1. cubic NiO$_{6}$Sc$_{3}$ (Pa$\bar{3}$): r²SCAN+U computed E$_{g}$^dir 1.40 eV
2. trigonal C$_{3}$Ta$_{2}$W (01$\bar{1}$2) (P$\bar{3}$m1): r²SCAN work function 3.92 eV
3. trigonal Be$_{2}$O$_{8}$P$_{2}$V (P$\bar{3}$c1): r²SCAN+U computed VBM–CBM gap 3.81 eV
4. triclinic As$_{5}$Ba$_{3}$WY (P$\bar{1}$): r²SCAN computed E$_{g}$^dir 0.90 eV
5. monoclinic GaSn$_{5}$Sr (Cm): r²SCAN V/N 31.3 A^3/atom
6. hexagonal Co$_{3}$MoNi$_{3}$ (P6$_{3}$/m): r²SCAN site magnetic moment (max.) 1.97 Bohr magnetons, magnetization 0.00 T, unsigned degree of spin polarisation at E$_{F}$ 0.00 %, min(E$_{non}$-FM) − E$_{FM}$ -6 meV per magnetic atom
7. Ba2MnSi2O7Cl (P4bm): HSE computed VBM–CBM gap 4.24 eV
8. Zr5GaBi (Pm): r²SCAN (remark: the magnetic order is undecided) net magnetic moment μ 0.02 μB per atom
9. orthorhombic BiMoNb$_{5}$Sb (0 1 1) (Pmm2): r²SCAN surface formation energy 2.00 J m⁻²
10. CsK2P (Fm-3m): LAK mass density 3.04 g/cc, energy above the convex hull of competing phases 19 meV/atom
11. cubic Mn$_{3}$NiSi (1 0 0) (P2$_{1}$3): r²SCAN surface formation energy 1.98 J m⁻²
12. SnGeSi2 (P21/m): r²SCAN net magnetic moment μ 0.00 μB per atom
13. monoclinic CoFe$_{3}$O$_{10}$V$_{2}$ (C2), transition: Néel: HSE06 fit to orders molecular-field Néel point (HSE06 fit to ordered spin states) 430 K, Weiss temperature θ from exchange constants fitted to HSE06 spin-configuration energies -204 K, HSE06 spin-wave bandwidth from exchange constants fitted to magnetic orderings 68 meV, magnon velocity from HSE06 energy mapping 15.2 km s⁻¹
14. orthorhombic CoInPt (Cmcm): r²SCAN enthalpy of formation -0.23 eV per atom
15. Ru3O8 (P21/c), double counting: following, bands: r2scan, kelvin: 600: r²SCAN+DMFT at 600 K, paramagnetic paramagnetic DMFT band gap 0.0 eV, DMFT mass renormalization 1.27, coefficient of the T-linear electronic heat capacity per formula unit in DMFT 19.8 mJ/(mol K²), largest PM-state long-lived site magnetic moment along one axis calculated with DMFT 0.33 Bohr magnetons, largest equal-time local moment along one axis in DMFT 1.70 Bohr magnetons
16. monoclinic Co$_{2}$Fe$_{2}$O$_{10}$PV (C2): r²SCAN+U maximum altermagnetic splitting ΔE$_{max}$ 0.33 eV, average AM spin splitting 0.088 eV, altermagnetic (AM) stabilisation energy ΔE = min(E$_{non}$-AM) − min(E$_{AM}$) 17.1 meV per magnetic atom